Calculated properties

compound  space group  case  theory  remark  result
Cs5ClBr4  I4/m, tetragonal  -  DFT-PBEsol  -  unit-cell parameter a 11.27 Å; lattice constant c 7.138 Å; volumetric mass density 3.735 g/cm^3; average nearest-neighbor distance 3.516 Å; shortest bond length from Cs to its first coordination sphere 3.475 Å; distance from Cs to its farthest first-shell neighbor 3.624 Å
Ba2ZrSnO6  Fm-3m, cubic  -  DFT-PBEsol  -  effective mass of electrons 0.46 m0
Mn2Ir4HgGe  R-3m, rhombohedral  (0001) biaxial strain, ε = +3%  DFT (LDA)  -  mean density of states in a window of roughly ±0.2 eV centred on EF 0.651 states/eV per atom; near-EF spin polarization 85.28 %; largest atomic spin magnetic moment 3.382 Bohr magnetons
NbSnS3Se  P3m1, trigonal  -  DFT (LDA)  -  mean density of states in a window of roughly ±0.2 eV centred on EF 0.431 states/eV per atom
In3Al2GaSe6  -  sheet  PBE0@PBE  -  theoretical direct band gap 3.337 eV
RbSb2  Fd-3m, cubic  -  DFT-PBEsol  doubtful  formation energy -0.25 eV per atom
VNbS4  -  atomically thin sheet, uniaxial ε = -1% along the shortest lattice translation  WC  -  net magnetic moment μ 0.23 μ_B/atom
SnGeO4  -  atomically thin sheet, uniaxial ε = +0.8% along the shortest lattice translation  DFT-PBEsol  -  electron affinity 5.51 eV